Simulation summary

Crystal & Space group & Theory & Computed band-gap energy [eV] \\
\hline
K$_2$AuBi & Cmcm, orthorhombic & DFT-HSE06 & 1.45 \\